r²SCAN predicts that MnAs3 (Pnma) has a net magnetic moment μ of 0.9 Bohr magnetons per atom.